DFT results

## BaB2O4 [Pbcn]
DFT (r2SCAN) results
electron effective mass: 0.54 m_e

## tetragonal Au2BaIn2 [I4/mmm, tetragonal]
DFT (r2SCAN) results
shear modulus: 20.4 GPa
Young's modulus: 54.9 GPa
Poisson ratio: 0.35
density: 9.63 g/cm³
hydrostatic bulk modulus: 60.6 GPa
universal anisotropy index: 0.59